Calculated properties

compound; space group; system; theory; result
W2Nb2CN; P3m1; -; DFT (r2SCAN); density of electronic states g(E) within roughly 0.2 eV on either side of the Fermi level 0.478 states/eV per atom
MoVIr2; No. 123; -; optB88-vdW; "density of electronic states g(E) within roughly 0.2 eV on either side of the Fermi level 0.934 states/eV per atom; average Fermi velocity 4.439 10⁵ m/s"
Co7Al2; No. 164; -; DFT (r2SCAN); "density of electronic states g(E) within roughly 0.2 eV on either side of the Fermi level 0.806 states/eV per atom; spin polarization around the Fermi energy -61.70 %; Voigt–Reuss–Hill shear modulus 98.30 GPa; isotropic Young's modulus in the Voigt–Reuss–Hill (VRH) scheme 249.2 GPa; single-crystal elastic constant C11 344.4 GPa; single-crystal elastic constant C12 121.8 GPa"
ZrZnGa; C2/m; on the lattice of ZrAuGa; hybrid DFT (HSE06); density of electronic states g(E) within roughly 0.2 eV on either side of the Fermi level 0.284 states/eV per atom
YZnGa; P63mc; -; LDA (VWN)+SOC; density of electronic states g(E) within roughly 0.2 eV on either side of the Fermi level 0.174 states/eV per atom
Cd2Fe3Si; No. 166; +1.6% biaxial strain in the (0001) plane; hybrid DFT (HSE06); "density of electronic states g(E) within roughly 0.2 eV on either side of the Fermi level 0.266 states/eV per atom; spin polarization around the Fermi energy -44.81 %; highest spin moment of any atom 3.016 μB; ⟨σ_∥⟩ (tension positive) 3.439 GPa"
La2Cu2GeGa; P-6m2; -; hybrid DFT (HSE06); density of electronic states g(E) within roughly 0.2 eV on either side of the Fermi level 0.445 states/eV per atom
W3TiC2Si2; No. 156; -; PBEsol+SOC; density of electronic states g(E) within roughly 0.2 eV on either side of the Fermi level 0.459 states/eV per atom
LaNi4Ag; No. 216; -; OFR2; density of electronic states g(E) within roughly 0.2 eV on either side of the Fermi level 1.087 states/eV per atom
Ta2Hf3VC3; No. 156; -; DFT (PBEsol); density of electronic states g(E) within roughly 0.2 eV on either side of the Fermi level 0.759 states/eV per atom
TiNb2Sn; No. 131; -; optB88-vdW; density of electronic states g(E) within roughly 0.2 eV on either side of the Fermi level 1.606 states/eV per atom
Mn2Ge; No. 194; +0.5% biaxial strain in the (0001) plane; DFT (PBEsol); "density of electronic states g(E) within roughly 0.2 eV on either side of the Fermi level 0.931 states/eV per atom; spin polarization around the Fermi energy -18.60 %; highest spin moment of any atom 2.213 μB; E_strain 0.797 meV/atom; ⟨σ_∥⟩ (tension positive) 2.191 GPa"
InMnVH6; P312; -; DFT (PBEsol); "density of electronic states g(E) within roughly 0.2 eV on either side of the Fermi level 0.233 states/eV per atom; spin polarization around the Fermi energy 61.83 %; Voigt–Reuss–Hill shear modulus 13.25 GPa; isotropic Young's modulus in the Voigt–Reuss–Hill (VRH) scheme 36.44 GPa; single-crystal elastic constant C11 74.89 GPa; single-crystal elastic constant C12 56.38 GPa"
Ni3In; I4/mmm; -; MS-PBEl; "density of electronic states g(E) within roughly 0.2 eV on either side of the Fermi level 1.502 states/eV per atom; average Fermi velocity 1.756 10⁵ m/s"
Ta2Pb; No. 139; -3.6% biaxial strain in the (110) plane, other dimensions held; hybrid DFT (HSE06); "density of electronic states g(E) within roughly 0.2 eV on either side of the Fermi level 0.263 states/eV per atom; average Fermi velocity 6.424 10⁵ m/s; E_strain 71.69 meV/atom; ⟨σ_∥⟩ (tension positive) -18.20 GPa"
Ir2CuAl; No. 225; -; MS0; "density of electronic states g(E) within roughly 0.2 eV on either side of the Fermi level 0.952 states/eV per atom; average Fermi velocity 3.808 10⁵ m/s"